Simulation summary

When B1 Ni2 (C2/m, no. 12) is calculated with DFT (PBEsol), the longitudinal speed of sound in a polycrystal is 6.955 km/s, the transverse speed of sound in a polycrystal is 3.505 km/s and the elastic Debye temperature is 569.3 K.
We ran DFT (PBEsol) on Bi1 Na2 Se1 Te3 Y1 (Pm, no. 6) and found that its longitudinal speed of sound in a polycrystal is 3.197 km/s, its transverse speed of sound in a polycrystal is 1.830 km/s and its elastic Debye temperature is 194.8 K.